Cd4S5TeZn2 [No. 1], Sb_S defect (site 5 of 5), sublattice concentration 1/10 | r²SCAN | a: 4.149 Å | b-axis lattice constant: 6.756 Å | unit cell dimension c: 11.06 Å | mean distance between the dopant and its 4 nearest neighbours: 2.670 Å | volume change per atom: 2.687 %
HgPo [P3121], (10-10) surface, 9.3 Å film | PBEsol | surface formation energy: 0.43 J/m²
HgSe4Zn3 [No. 31], Cd_Hg defect, sublattice concentration 1/4 | r²SCAN+D3(BJ) | calculated largest spacing between adjacent energy levels near the Fermi level: 1.228 eV | calculated highest occupied to lowest unoccupied eigenvalue gap: 1.228 eV
In3PSb2 [P-3m1] | r²SCAN | electronic density of states near the Fermi level (within about 0.4 eV): 0.459 states/eV per atom
CoPt3 [No. 47], Zn_Pt defect (next to 4 Co and 8 Pt), 16.7% Zn substitution | PBEsol | electronic density of states near the Fermi level (within about 0.4 eV): 1.049 states/eV per atom | electron spin polarization in an energy window around EF: -40.07 % | cell spin magnetic moment: 4.852 μ_B | maximum local spin moment: 1.868 μ_B
AgLa5S8 [No. 82] | RS-DDH | calculated largest spacing between adjacent energy levels near the Fermi level: 2.459 eV | calculated highest occupied to lowest unoccupied eigenvalue gap: 2.459 eV
Au6Cu5In [No. 10], (001) surface plane, thickness t = 19.9 Å | r²SCAN | average distance from each atom to its closest neighbor: 2.663 Å | distance between the top and bottom atomic planes of the slab: 17.96 Å | minimum interatomic distance: 2.630 Å
C2Ge5Si [No. 6] | BEEF-vdW | V/N: 17.3 Å³ per atom
Ba2Bi [No. 139], Pb_Bi defect, sublattice concentration 1/10 | r²SCAN+SOC (remark: doubtful: it includes the strain energy of another functional's geometry) | substitution energy E_sub: 0.78 eV
germanium selenide [No. 166], atomically thin sheet, thickness 1 layer | WC | orientationally averaged effective hole mass (harmonic average): 1.708 m0
TaS2 [R-3m] | HSEsol | calculated band gap Eg: 0.00 eV
Al3CoSc3Sn2 [No. 157], In_Al defect, sublattice concentration 1/9 | MS-PBEl (remark: doubtful: it includes the strain energy of another functional's geometry) | substitution energy E_sub: 0.46 eV
wurtz-stannite copper zinc silicon sulfide, I_S defect (site 1 of 3), 3.12% I substitution | DD-r²SCANH | calculated highest occupied to lowest unoccupied eigenvalue gap: 1.371 eV | cell spin magnetic moment: 1 μ_B | maximum local spin moment: 0.263 μ_B
AgAuSc [No. 107], (110) surface plane, thickness t = 12.4 Å | TM | electronic density of states near the Fermi level (within about 0.2 eV): 0.542 states/eV per atom
chalcopyrite cadmium silicon arsenide, Ir_Cd defect, sublattice concentration 1/10 | r²SCAN | a: 5.902 Å | unit cell dimension c: 10.86 Å | mean distance between the dopant and its 4 nearest neighbours: 2.404 Å | volume change per atom: -1.300 %
GaN3Sc4 [No. 194], S_N defect (site 1 of 2), 16.7% S substitution | r²SCAN | electronic density of states near the Fermi level (within about 0.4 eV): 0.289 states/eV per atom
Al3CuNi [No. 160] | r²SCAN+rVV10 | electronic density of states near the Fermi level (within about 0.2 eV): 0.366 states/eV per atom
γ′-Co3Ta, Al_Ta defect, sublattice concentration 1/8 | MACE-MPA-0 (machine-learned potential) | substitution energy E_sub: 0.20 eV
Co2Pt3 [No. 139], (110) surface plane, thickness t = 5.7 Å | r²SCAN (remark: doubtful: it includes the strain energy of another functional's geometry) | surface formation energy: 2.17 J/m²
Au2SbSn [No. 166] | SOGGA (remark: doubtful: it includes the strain energy of another functional's geometry) | formation energy from the elements: -0.09 eV/atom
Hf4NO [No. 2], B_i^{0} defect, 36-atom cell, μi = μi(pure element) | LDA (remark: doubtful: it includes the strain energy of another functional's geometry) | defect formation energy: -0.78 eV
Ge2SSe7Sn2 [No. 156], S_Se^{0} defect (site 4 of 7), 36-atom supercell | HSE06+D3(BJ) | calculated largest spacing between adjacent energy levels near the Fermi level: 0.552 eV | calculated highest occupied to lowest unoccupied eigenvalue gap: 0.552 eV
Na2Ni2S4Ti [No. 12] | PBEsol (remark: without LO-TO splitting) | highest-frequency Γ mode without LO–TO splitting: 353 cm-1
AuGa3V12 [No. 47], Vac_V^{0} defect (site 3 of 5), 32-atom cell, μi = μi(pure element) | r²SCAN+SOC (remark: doubtful: it includes the strain energy of another functional's geometry) | defect formation energy: 2.03 eV
BLaNNi [No. 129], (100) surface plane, thickness t = 3.7 Å | r²SCAN (remark: doubtful) | electronic density of states near the Fermi level (within about 0.2 eV): 0.555 states/eV per atom
CMo3N5NbW2 [No. 6] | LDA (remark: doubtful: it includes the strain energy of another functional's geometry) | alloy formation enthalpy from the Pm parent compounds NbW5CN5 and NbMo5CN5: -10.07 meV per atom
Ag4Ca3Sr [No. 123] | MACE-MPA-0 (machine-learned potential) | C44: 17.31 GPa | maximum zone-centre phonon frequency ω_max of the modelled cell: 160.0 cm-1 | ν (Hill average): 0.265 | polycrystalline longitudinal elastic wave velocity vl: 3.230 km/s | transverse sound velocity vt of the polycrystalline aggregate: 1.826 km/s | Debye temperature from elastic constants: 201.1 K
LiRaFeF6 [P312], neutral Ra interstitial, 27-atom cell, from the pure elements | PBEsol | defect formation energy: -2.46 eV
cubic titanium trialuminide, Cr_Ti defect, sublattice concentration 1/8 | PBEsol+DMFT | largest paramagnetic-state d-shell local moment at long times: 3.019 μ_B | largest instantaneous d-shell magnetic moment: 3.339 μ_B
TiV2 [No. 227], Ta_Ti defect, sublattice concentration 1/8 | PBEsol | electronic density of states near the Fermi level (within about 0.4 eV): 2.016 states/eV per atom
MgY4AuZn2 [R-3m], neutral Y-on-Mg antisite, 32-atom cell | r²SCAN+SOC | electronic density of states near the Fermi level (within about 0.4 eV): 0.744 states/eV per atom
BiNa2SbTe4 [No. 10], Sb_Bi^{0} defect, 32-atom cell, μi = μi(pure element) | optB86b-vdW (remark: doubtful: it includes the strain energy of another functional's geometry) | defect formation energy: 0.34 eV